formula  case  functional  remark  interstitial free-surface segregation energy relative to bulk W, solute left where the cleavage places it (negative when bound) [eV]
H segregated at the Σ5 (210)[001] symmetric tilt grain boundary in bcc W  one solute atom per 0.90 nm²  DFT-r2SCAN  not checked against measurements  -1.70